| formula | symmetry | functional | result |
|---|---|---|---|
| Rb2MoSe3 | C2/m | r²SCAN+rVV10 | average Rb Bader charge 0.82 e; average Mo Bader charge 1.11 e; average Se Bader charge -0.91 e |
| Y5CuBi3 | P-62m | r²SCAN+rVV10 | average Y Bader charge 1.39 e; average Cu Bader charge -1.34 e; average Bi Bader charge -1.87 e |
| potassium radium iodide (K3RaI4) | P6_3/mmc | r²SCAN+rVV10 | average K Bader charge 0.82 e; average Ra Bader charge 1.02 e; average I Bader charge -0.85 e |
| platinum arsenide (Pt2As) | P6_3/mmc | DFT (r2SCAN) | average Pt Bader charge -0.22 e; average As Bader charge 0.44 e |
| intermetallic GdPdPtIn | P6_3mc | DFT (r2SCAN) | average Gd Bader charge 1.66 e; average Pd Bader charge -0.79 e; average Pt Bader charge -1.34 e; average In Bader charge 0.47 e |
| Y6Pt2Te3S | C2/m | r²SCAN+rVV10 | average Y Bader charge 1.76 e; average Pt Bader charge -2.40 e; average Te Bader charge -1.41 e; average S Bader charge -1.56 e |
| Na2TbYSe4 | P2/m | r²SCAN+rVV10 | average Na Bader charge 0.86 e; average Tb Bader charge 1.88 e; average Y Bader charge 1.97 e; average Se Bader charge -1.39 e |
| TlTmCdCl6 | P-31c | r²SCAN+rVV10 | average Tl Bader charge 0.80 e; average Tm Bader charge 2.14 e; average Cd Bader charge 1.24 e; average Cl Bader charge -0.69 e |
| C12H8Br2N4Ni | Pnnm | r²SCAN+rVV10 | average Ni Bader charge 1.07 e; average C Bader charge 0.36 e; average N Bader charge -1.28 e; average H Bader charge 0.11 e; average Br Bader charge -0.58 e |
| intermetallic Ca2PdGa3 | Fmmm | DFT (r2SCAN) | average Ca Bader charge 1.37 e; average Pd Bader charge -1.15 e; average Ga Bader charge -0.53 e |
| At3InTl2 | Immm | r²SCAN+rVV10 | average Tl Bader charge 0.51 e; average In Bader charge 0.56 e; average At Bader charge -0.53 e |
| intermetallic MnNi15Zn4 | P4/mmm | DFT (r2SCAN) | average Mn Bader charge 0.69 e; average Ni Bader charge -0.13 e; average Zn Bader charge 0.31 e |
| SrCuSbS3 | Pbam | DFT (r2SCAN) | average Sr Bader charge 1.56 e; average Cu Bader charge 0.47 e; average Sb Bader charge 1.16 e; average S Bader charge -1.07 e |
| intermetallic Sc2MnNiGa4 | Amm2 | DFT (r2SCAN) | average Sc Bader charge 1.53 e; average Mn Bader charge -0.11 e; average Ni Bader charge -0.76 e; average Ga Bader charge -0.55 e |
| CrNi15Sb4 | P4/mmm | DFT (r2SCAN) | average Cr Bader charge 0.85 e; average Ni Bader charge -0.14 e; average Sb Bader charge 0.32 e |
| intermetallic MgPdCuIn | F-43m | DFT (r2SCAN) | average Mg Bader charge 1.60 e; average Pd Bader charge -1.24 e; average Cu Bader charge -0.52 e; average In Bader charge 0.16 e |
| LaRu3B2 | P6/mmm | DFT (r2SCAN) | average La Bader charge 1.39 e; average Ru Bader charge -0.25 e; average B Bader charge -0.32 e |
| lithium yttrium chromium oxide (LiYCr2O8) | I-4m2 | DFT (r2SCAN) | average Li Bader charge 0.94 e; average Y Bader charge 2.32 e; average Cr Bader charge 2.20 e; average O Bader charge -0.96 e |
| ordered Zr0.25Ti0.75Zn | P4/mmm | DFT (r2SCAN) | average Zr Bader charge 1.13 e; average Ti Bader charge 1.07 e; average Zn Bader charge -1.08 e |
| intermetallic CoSn8 | P-62m | DFT (r2SCAN) | average Co Bader charge -0.50 e; average Sn Bader charge 0.06 e |
| PbS7Sb4 | P2_1/m | r²SCAN+rVV10 | average Pb Bader charge 1.08 e; average Sb Bader charge 1.27 e; average S Bader charge -0.88 e |
| intermetallic ScFeZn4 | F-43m | DFT (r2SCAN) | average Sc Bader charge 1.51 e; average Fe Bader charge -0.06 e; average Zn Bader charge -0.36 e |
| Ca2MgNi4Sb3 | P-4m2 | DFT (r2SCAN) | average Ca Bader charge 1.40 e; average Mg Bader charge 1.49 e; average Ni Bader charge -0.64 e; average Sb Bader charge -0.58 e |
| strontium ruthenium oxide (SrRuO4) | I4_1/amd | DFT (r2SCAN) | average Sr Bader charge 1.69 e; average Ru Bader charge 2.12 e; average O Bader charge -0.95 e |